DFT results

DFT-HSE06 predicts that the (11-20) surface of trigonal BiZnSrH in P3m1, #156 (6.7-Å-thick slab) has an electron affinity of 2.69 eV.

OFR2 predicts that a neutral In vacancy (site 3 of 3) in In3AlN3As in Pm (32-atom cell, from the pure elements) (remark: doubtful: it includes the strain energy of another functional's geometry) has a formation energy of 1.80 eV.

HISS+SOC gives the (100) surface of orthorhombic SnAg2S2Se in Cmc21, #36 (6.1-Å-thick slab) a calculated smallest direct gap of 3.278 eV.

DFT-r2SCAN gives the point defect Hg_Tl in rhombohedral TlY3 in R-3m, #166 (doped at 1 in 9, biaxially strained by +0.75% in the (111) plane) a density of states within about 0.4 eV of the Fermi level of 1.234 states/eV per atom.

DFT-r2SCAN predicts that a neutral In vacancy in Cu2InAlO4 in C2/m (32-atom cell) has a net spin moment of the cell of 3 μB and a largest spin moment on one atom of 0.346 μB.

DFT-r2SCAN predicts that the (010) surface of monoclinic Y6GeTe3Se2 in C2/m, #12 (6.2-Å-thick slab) has a density of states within about 0.2 eV of the Fermi level of 0.466 states/eV per atom.

DFT-PBEsol gives Hf2ZrPdNiCuAl3 in Pm a calculated band gap of 0.00 eV.

HSE06+D3 gives rhombohedral Bi2S2Se in R-3m, #166 a calculated band gap of 1.51 eV.